## bare W(110) versus amorphous HfO2 with 6.7 OH per nm², initial uptake of (cyclopentadienyl)tris(dimethylamido)zirconium with no inhibitor, precursor at 10 Pa
transition-state theory on optB88-vdW//r2SCAN+rVV10 (no better than guessing on published processes) results
remark: r2SCAN+rVV10 missed its lab check on sticking probabilities; first steps on ideal surfaces, not a film's selectivity; one patch of a glass that a learned potential made; this approach missed its lab check on selectivity; uptake on HfO2 may be too high; uptake on W(110) may be too high
log10 uptake rate on W(110) minus log10 uptake rate on HfO2 at 150 °C: 0.0
log10 uptake rate on W(110) minus log10 uptake rate on HfO2 at 250 °C: 0.0
log10 uptake rate on W(110) minus log10 uptake rate on HfO2 at 350 °C: 0.0

## one Ar atom on free-standing pristine monolayer InSe, in its well within the opening
r2SCAN+rVV10 results
calculated occupied–unoccupied gap at the Brillouin-zone centre (64-atom periodic sheet): 1.97 eV